Calculated properties

| Crystal | Symmetry | System | Method | Remark | Electron effective mass [m_0] |
|---|---|---|---|---|---|
| orthorhombic GeO8SiSn2 | Imm2, No. 44 | - | PBEsol | - | 0.23 |
| BiInSe3 | C2/m | - | r²SCAN+D3(BJ) | - | 0.29 |
| orthorhombic As3Ga5P2 | Imm2, No. 44 | - | WC | - | 0.06 |
| monoclinic Mo2SSe3 | P21/m, No. 11 | - | PBE+D3(BJ) | doubtful | 0.56 |
| InGa3Al4O12 | R3 | - | AM05 | - | 0.33 |
| monoclinic Mo3S2Se4Te2W | Pm, No. 6 | - | PBE+D3(BJ) | doubtful | 0.55 |
| orthorhombic Lu2O7ScTa | Ama2, No. 40 | - | PBEsol | - | 1.14 |
| BaSr3S4 | Pm-3m | - | PBE+D3 | doubtful | 0.42 |
| WSSe | P3m1 | sheet, 2 layers | PBE+D3(BJ) | - | 0.57 |
| rhombohedral GaIn2O6Sc | R3, No. 146 | - | WC | - | 0.26 |
| hexagonal BN | P-6m2, No. 187 | 2D slab, 3-layer | rev-vdW-DF2 | doubtful | 0.52 |
| trigonal Se8Sn3Zr | P-3m1, No. 164 | - | LAK | - | 0.46 |